r2SCAN+U shifted to the HSE06 gap run on CrMnO24P6Ti3 [P1, #1] finished: calculated onset above band gap = 0.00 eV, onset of direct absorption at 10 per μm = 2.53 eV, direct absorption at 589 nm = 7.9 per μm, efficiency of an ideal solar cell 0.5 μm thick by direct absorption = 28.4 %